Simulation summary

Task: estimate the r2SCAN-D4//ωB97X-D3(BJ) result for the reactant complex of the gas-phase protolysis Pt(CH3)2(cod) + (CH3)2NNH2 → Pt(CH3N(CH3)NH)(CH3)(cod) + CH4 (singlet; cod: 1,5-cyclooctadiene) (remark: not checked against measurements).
Answer: relative enthalpy at 298 K (vs. separated reactants) -28.6 kJ/mol

Task: estimate the PBEsol on r2SCAN geometries result for an excess Si atom in non-crystalline Ni50Ta50 (largest-void insertion with ionic relaxation, mean of the per-site values) (remark: the same calculation in r2SCAN missed its lab check; a learned potential made the glass; other atoms move most in some hops; single hops understate the barrier to diffusion).
Answer: min E_m (single hop) 1.13 eV

Q: What does RPBE give for a single Au adatom at a close-packed step on vicinal Ni(100) (remark: the same calculation in r2SCAN+rVV10 missed its lab check on metal adatoms)?
A: The adatom adsorption energy at the lower step edge, referenced to the isolated atom (negative if bound) is -3.023 eV.

Q: What does r2SCAN+rVV10 give for a shorted capacitor of wurtzite Al0.67Sc0.33N (0001) between Ti-ended TiN(111) electrodes (8 cation planes thick, ordered alloy with zigzag chains of the rarer cation, rock-salt TiN strained to fit the film, single domain, with Mg in place of all the outermost cations at its top interface, polarized away from the top interface, at the interface that the polarization points toward) (remark: not checked against measurements; the electrode is strained by up to 5.6%)?
A: The interlayer spacing between the last cation layer of the film and the first electrode layer is 2.60 Å, the interface-plane rumpling on the electrode side is 0.23 Å, the net charge of the nearer electrode half by Bader partitioning, normalised to interface area is -0.02 e/nm², the average atoms-in-molecules (AIM) charge q(N) of the film's outermost nitrogen is -2.24 e and the maximum vertical offset Δz of the film's N from its outermost cations (positive toward the electrode) is -0.49 Å.